Calculated properties

Zr2P2O12Se (space group #9) was studied in r²SCAN, where its me* equals 1.80 m_0.